DFT-r2SCAN gives tetragonal Ba2Zn3Al4Ge (P-4m2) a N(E_F) of 0.32 per eV per atom.

DFT-r2SCAN gives tetragonal VPdAsO (P4/nmm) a N(E_F) of 0.67 per eV per atom.

DFT-r2SCAN gives Ni14CuIn (Amm2) a N(E_F) of 1.10 per eV per atom.

DFT-r2SCAN predicts that tetragonal Pd2PtAl (I4/mcm) has a N(E_F) of 0.56 per eV per atom.

DFT-r2SCAN gives Hf3Zr3CrBi2 (P-62m) a N(E_F) of 0.68 per eV per atom.

DFT-r2SCAN gives tetragonal FeCoSn4 (I422) a N(E_F) of 0.43 per eV per atom.

DFT-r2SCAN predicts that TiCuZn (P-6m2) has a N(E_F) of 0.59 per eV per atom.

DFT-r2SCAN predicts that TaCrAl (Imma) has a N(E_F) of 0.59 per eV per atom.

DFT-r2SCAN predicts that CaMgAg4Zn2 (R-3m) has a N(E_F) of 0.30 per eV per atom.

DFT-r2SCAN gives monoclinic Fe2Ni6Ga (C2/m) a N(E_F) of 0.72 per eV per atom.

r2SCAN+rVV10 predicts that orthorhombic ordered Hf0.25Zr0.75Bi (Pmmn) has a N(E_F) of 0.55 per eV per atom.

DFT-r2SCAN predicts that tetragonal CaYCo4Ge4 (P4/mmm) has a N(E_F) of 0.39 per eV per atom.

DFT-r2SCAN predicts that monoclinic Cu5Se2S2 (Cm) has a N(E_F) of 0.67 per eV per atom.

DFT-r2SCAN predicts that V2CrFe (P4/mmm) has a N(E_F) of 0.55 per eV per atom.

DFT-r2SCAN gives tetragonal YFeGa5 (P4/mmm) a N(E_F) of 0.25 per eV per atom.

DFT-r2SCAN predicts that orthorhombic Ti12Al3Sn (Pmmm) has a N(E_F) of 1.08 per eV per atom.

DFT-r2SCAN gives monoclinic Sr3Pd2Ga4 (C2/m) a N(E_F) of 0.56 per eV per atom.

r2SCAN+rVV10 predicts that monoclinic Ba6Sb2PSe (P21/c) has a N(E_F) of 0.33 per eV per atom.

DFT-r2SCAN gives orthorhombic Ca5YZn6 (Cmmm) a N(E_F) of 0.61 per eV per atom.

DFT-r2SCAN gives trigonal CaSnGe (P3m1) a N(E_F) of 0.078 per eV per atom.

DFT-r2SCAN gives Pt3AgB (C2/m) a N(E_F) of 0.32 per eV per atom.

DFT-r2SCAN predicts that orthorhombic YbRhO3 (Cmcm) has a N(E_F) of 0.56 per eV per atom.

DFT-r2SCAN predicts that tetragonal Zr3NbRh2 (P4/mmm) has a N(E_F) of 0.68 per eV per atom.

DFT-r2SCAN gives orthorhombic LaFe2SiN (Cmcm) a N(E_F) of 0.085 per eV per atom.